First-principles data

Q: What does HISS give for interstitial hydrogen near the interface between amorphous La2O3 and the underlying amorphous SiO2 (3.5 Å into the amorphous SiO2 from interface 2, bonded to 1 O at charge +1, bonded to 1 Si at charge -1) (remark: one site in one model; not converged with the cell's size; its depth differs with its charge; the same calculation in HSE06 missed its lab check)?
A: The transition level above valence band of amorphous La2O3 (+1/-1) is 3.65 eV.